DFT results

Within r²SCAN, HfTaFe3Co [R3m] is found to have a magnetic moment of 1.2 μB/atom.
BeMnCl₄ [Cmcm] was studied in r2SCAN+rVV10, where its magnetic moment equals 0.0 μB/atom.
Within HSE, NaMnO2 [I41/amd] is found to have a magnetic moment of 0.0 μB/atom.
Within r²SCAN, BaZn₂ [P6/mmm] is found to have a magnetic moment of 0.0 μB/atom.